DFT results

* amorphous Ga2O3, Ga atom (neighbours O at 1.80, 1.81, 1.85 and 1.85 Å; nearest metal Ga at 3.02 Å; 4.53 Å from the defect) at an O vacancy (charge +1; the missing O was bonded to 3 Ga; nearest metals Ga at 1.7 Å, Ga at 1.9 Å, Ga at 2.4 Å, Ga at 3.3 Å and Ga at 3.6 Å): r²SCAN (remark: not checked against measurements; a learned potential made the glass; this method's Ga and In couplings were 30 to 70% too small in two measured radicals; the isotropic part lacks core polarization; this form is never the stable one in HSE06) isotropic ⁶⁹Ga hyperfine interaction A_iso 77.5 MHz, ⁶⁹Ga hyperfine tensor principal component with the smallest absolute value 74.2 MHz, ⁶⁹Ga hyperfine principal value (intermediate in magnitude) 74.5 MHz, ⁶⁹Ga HFC tensor principal value of greatest magnitude 83.9 MHz